DFT results

compound; space group; functional; mean Bader atomic volume of lanthanum [Å³]; mean Bader atomic volume of ruthenium [Å³]; mean Bader atomic volume of gallium [Å³]; mean Bader atomic volume of boron [Å³]
LaRu₂Ga₂B; P4/mmm; r2SCAN meta-GGA; 21.3; 17.7; 16.7; 9.0